Formula & Symmetry & System & Functional & Remark & Result \\
\hline
wurtzite aluminum nitride & P6$_3$mc, no. 186 & pair made of Be at the Al position and a missing Al atom, charge -1, spin 3/2, about Cs symmetry, nucleus: N with 3 Al at 1.87 Å, 3.44 Å from the atom with the most spin & DD-PBE0 on HSE06 geometries & a state with opposed spins is lower; the ground state is unsure & isotropic part of the nitrogen-14 hyperfine tensor 9.75 MHz; ¹⁴N anisotropic hyperfine constant b (A∥ = a + 2b) 11.7 MHz; ¹⁴N nuclear quadrupole coupling constant 5.20 MHz; N↑ − N↓ in the atom's Voronoi cell 0.770 electrons \\
α-gallium nitride & - & pair made of Fe at the Ga position and Zn at the Ga position, charge 0, spin 2, about C1 symmetry, nucleus: N with 1 Fe at 1.95 Å and 3 Ga at 1.95 to 1.97 Å, 1.95 Å from the atom with the most spin & PBEsol on HSE06 geometries & - & isotropic part of the nitrogen-14 hyperfine tensor 6.41 MHz; ¹⁴N anisotropic hyperfine constant b (A∥ = a + 2b) 1.39 MHz; ¹⁴N nuclear quadrupole coupling constant -0.79 MHz; N↑ − N↓ in the atom's Voronoi cell 0.197 electrons \\
β-silicon nitride & P6$_3$/m, no. 176 & Ag interstitial, charge 0, spin 1/2, about C3h symmetry, nucleus: N with 3 Si at 1.73 to 1.74 Å, 5.42 Å from the atom with the most spin, mean of 6 alike & DD-PBE0 on HSE06 geometries & - & isotropic part of the nitrogen-14 hyperfine tensor 1.61 MHz; ¹⁴N anisotropic hyperfine constant b (A∥ = a + 2b) 0.10 MHz; ¹⁴N nuclear quadrupole coupling constant -2.38 MHz; N↑ − N↓ in the atom's Voronoi cell 0.003 electrons \\
boron nitride & F$\bar{4}$3m, no. 216 & pair made of C at the B position and a missing B atom, charge +1, spin 3/2, about Cs symmetry, nucleus: N with 3 B at 1.53 Å, with the most spin & HSE06 hybrid DFT & - & isotropic part of the nitrogen-14 hyperfine tensor 15.7 MHz; ¹⁴N anisotropic hyperfine constant b (A∥ = a + 2b) 12.1 MHz; ¹⁴N nuclear quadrupole coupling constant 2.96 MHz; η$_{EFG}$ 0.00; N↑ − N↓ in the atom's Voronoi cell 0.692 electrons; s-orbital spin population in the atom's PAW sphere 0.026 electrons \\